DFT results

We ran vdW-DF-C09 on a (100) thin film of Ca-Y-Zn compound CaY2Zn2 (slab thickness of about 12 Å, indexed in the ordered cell, Y atoms nearest the surface replaced with Sc) and found that its DOS within ~0.2 eV of E_F is 1.153 states/eV per atom.

We ran PBEsol on the (11-20) surface of RuAgCu2 (P3m1) (6.6 Å film) and found that its DOS within ~0.2 eV of E_F is 0.728 states/eV per atom and its maximum atom-resolved spin moment is 0.000 μ_B.

We ran r2SCAN on the (11-20) face of Ni-Pt compound NiPt (#156) (d_slab = 6.7 Å) and found that its DOS within ~0.2 eV of E_F is 0.695 states/eV per atom, its spin polarisation in the vicinity of the Fermi level is -42.45 % and its maximum atom-resolved spin moment is 1.255 μ_B.

We ran HSE06 on the (110) face of Ti-Ta-Mo compound TiTaMo2 (#63) (d_slab = 10.3 Å) and found that its DOS within ~0.2 eV of E_F is 0.889 states/eV per atom.

When the (11-20) face of Au-Zn compound Au3Zn (#187) (d_slab = 5.8 Å) is calculated with LDA (remark: doubtful), the DOS within ~0.2 eV of E_F is 0.389 states/eV per atom.

We ran r2SCAN on the (001) face of CaNi4Si6 (calcium nickel silicide) (#121) (d_slab = 12.6 Å) and found that its DOS within ~0.2 eV of E_F is 0.323 states/eV per atom.

When the (100) face of Sr-Au-Al compound Sr2Au2Al (#43) (d_slab = 5.4 Å) is calculated with r²SCAN+D4+SOC, the DOS within ~0.2 eV of E_F is 0.689 states/eV per atom.

We ran PBEsol on the (001) face of Pt-Ni compound PtNi2 (#63) (d_slab = 9.2 Å) and found that its DOS within ~0.2 eV of E_F is 1.651 states/eV per atom, its spin polarisation in the vicinity of the Fermi level is -61.14 % and its maximum atom-resolved spin moment is 0.781 μ_B.

We ran r2SCAN on a (010) thin film of Bi2InSbTe6 (slab thickness of about 10 Å, indexed in the ordered cell, Sb atoms nearest the surface replaced with V) and found that its DOS within ~0.2 eV of E_F is 0.408 states/eV per atom, its spin polarisation in the vicinity of the Fermi level is 7.98 % and its maximum atom-resolved spin moment is 2.772 μ_B.

We ran HISS on the (11-20) face of YAgAl4Ge2 (yttrium silver aluminum germanide) (#166) (d_slab = 4.2 Å) and found that its DOS within ~0.2 eV of E_F is 0.416 states/eV per atom.

We ran vdW-DF-cx on Y4CTe2 (#12) (remark: doubtful: the average over energy may be far from the value at the Fermi level itself, and can even change the other way) and found that its DOS within ~0.2 eV of E_F is 0.649 states/eV per atom.

We ran GAM on the Fe-Ni compound FeNi6 (#148) and found that its DOS within ~0.2 eV of E_F is 1.239 states/eV per atom, its spin polarisation in the vicinity of the Fermi level is -76.08 % and its maximum atom-resolved spin moment is 3.023 μ_B.

When the Rh-Al compound Rh3Al4 (#166) is calculated with PBEsol, the DOS within ~0.2 eV of E_F is 0.473 states/eV per atom.

We ran vdW-DF3-opt2 on a (0001) film of Mg2CuAl (about 13 Å thick (on the ordered crystal's own axes), with Zn for the outermost Mg) and found that its DOS within ~0.2 eV of E_F is 0.317 states/eV per atom.

When the (010) surface of IrTe5 (C2/m) (10.2 Å film) is calculated with r²SCAN+SOC, the DOS within ~0.2 eV of E_F is 0.510 states/eV per atom.

When the Ta-W compound Ta3W4 (#139) is calculated with PBEsol, the DOS within ~0.2 eV of E_F is 0.515 states/eV per atom, the Voigt–Reuss–Hill shear modulus is 121.5 GPa, the Young's modulus (Voigt–Reuss–Hill average) is 316.7 GPa, the elastic modulus C11 is 456.3 GPa, the elastic modulus C12 is 185.1 GPa and the elastic modulus C13 is 182.5 GPa.

When the (110) face of Ti-W-Mn compound TiW2Mn (#216) (d_slab = 8.6 Å) is calculated with rMS-RPBEl, the DOS within ~0.2 eV of E_F is 0.841 states/eV per atom, the spin polarisation in the vicinity of the Fermi level is -14.51 % and the maximum atom-resolved spin moment is 2.806 μ_B.

We ran OFR2 on MnP-type PdSi (#62) and found that its DOS within ~0.2 eV of E_F is 0.243 states/eV per atom.

We ran PBEsol on the (11-20) face of Nb-Pt-Cu compound NbPtCu (#187) (d_slab = 10.8 Å) and found that its DOS within ~0.2 eV of E_F is 0.884 states/eV per atom.

When the (010) face of Co-Ni-Cu compound Co3NiCu3 (#44) (d_slab = 5.2 Å) is calculated with PBEsol, the DOS within ~0.2 eV of E_F is 0.959 states/eV per atom, the spin polarisation in the vicinity of the Fermi level is -60.89 % and the maximum atom-resolved spin moment is 1.859 μ_B.

When the (11-20) face of Fe-Co-Ni compound FeCo3Ni2 (#156) (d_slab = 3.7 Å) is calculated with PBEsol, the DOS within ~0.2 eV of E_F is 1.403 states/eV per atom, the spin polarisation in the vicinity of the Fermi level is -71.97 % and the maximum atom-resolved spin moment is 2.901 μ_B.

We ran LDA on the (100) face of Ca-Rh-Ir-Sn compound CaRhIrSn2 (#129) (d_slab = 6.6 Å) and found that its DOS within ~0.2 eV of E_F is 0.506 states/eV per atom.

We ran HSE06 on the (0001) face of Pt-Ag compound Pt7Ag2 (#162) (d_slab = 6.9 Å) (remark: doubtful) and found that its DOS within ~0.2 eV of E_F is 1.011 states/eV per atom.

When the (001) face of Ca-Pd-In compound Ca4PdIn (#15) (d_slab = 11.2 Å) is calculated with HSE06, the DOS within ~0.2 eV of E_F is 0.470 states/eV per atom.

We ran r2SCAN on Ba2Pd6GeAs (#166) and found that its DOS within ~0.2 eV of E_F is 0.410 states/eV per atom.

We ran rMS-RPBEl on a (010) thin film of PbS2 (lead sulfide) (t ≈ 10 Å, outermost Pb atoms replaced with Mn) and found that its DOS within ~0.2 eV of E_F is 0.094 states/eV per atom, its spin polarisation in the vicinity of the Fermi level is -9.71 % and its maximum atom-resolved spin moment is 4.450 μ_B.

We ran r²SCAN+SOC on the (100) surface of La5InSe4 (I4/m) (9.7 Å film) and found that its DOS within ~0.2 eV of E_F is 0.547 states/eV per atom.

We ran r²SCAN+rVV10 on the Mg-Pd-Ga compound MgPdGa (#107) and found that its DOS within ~0.2 eV of E_F is 0.270 states/eV per atom and its mean Fermi speed is 8.929 10⁵ m/s.

When the (001) surface of CrPd4 (I4/m) (5.8 Å film) is calculated with MS1 (remark: not the ground state), the DOS within ~0.2 eV of E_F is 0.980 states/eV per atom, the spin polarisation in the vicinity of the Fermi level is 55.38 % and the maximum atom-resolved spin moment is 3.656 μ_B.

When the (100) surface of Mo2CoB2 (Immm) (11.0 Å film) is calculated with r²SCAN+rVV10, the DOS within ~0.2 eV of E_F is 0.671 states/eV per atom.

When a (001) thin film of Ca-In-Bi compound Ca2In2Bi3 (~10 Å thick ({0001} of the parent hexagonal lattice), outermost In replaced by Ga) is calculated with r2SCAN, the DOS within ~0.2 eV of E_F is 0.463 states/eV per atom.

We ran TM on the (100) face of Cu-Al compound Cu8Al (#139) (d_slab = 7.6 Å) (remark: doubtful) and found that its DOS within ~0.2 eV of E_F is 0.302 states/eV per atom.